r2SCAN on r2SCAN+rVV10 geometries predicts that a C atom (in C4F5; bonded to 2 F and C, and to O of the surface) of reacted hexafluorobutadiene (split into C4F5 (on Hf and O) and F (on Hf)) on bare monoclinic HfO2(-111) (coverage 0.76 per nm²) (remark: other products may be lower) has a ground-state Bader charge of C of 1.91 e, a Bader charge on C in the core-hole state, including the charge of the hole of 0.74 e and a core-hole-induced increase in the adsorbate's Bader electron count (overestimates CT) of 0.74.